Simulation summary

CsHoZnSe3 (space group Cmcm) by r²SCAN+rVV10 => magnitude of the Zn quadrupole coupling constant 11.0 MHz, highest-frequency Zn NQR line 3.27 MHz
NiPdGa (space group P4/nmm) by DFT-r2SCAN => magnitude of the Pd quadrupole coupling constant 86.0 MHz, highest-frequency Pd NQR line 25.8 MHz, EFG Vzz (Ga) -3.31 ×10²¹ V/m², EFG asymmetry parameter η at the Ga site 0.00, magnitude of the Ga quadrupole coupling constant 13.7 MHz, highest-frequency Ga NQR line 6.83 MHz